- the Al adatom on Al/Cu-terminated D513 Cu2Al3(11-20), ideal cut: r2SCAN (remark: not checked against measurements; this ideal face wouldn't be stable in equilibrium) Vineyard attempt frequency (across [001]) 22 THz, magnitude of the saddle's imaginary frequency (across [001]) 1.5 THz
- cyclo[CCCCH(O)CH] adsorbed on Ru(10-15): rev-vdW-DF2 shortest bond from adsorbate O to surface Ru 2.06 Å, shortest bond from adsorbate C to surface Ru 2.07 Å, O-C bond length within the adsorbate 1.47 Å, longest C-H bond length within the adsorbate 1.10 Å, longest C-C bond length within the adsorbate 1.54 Å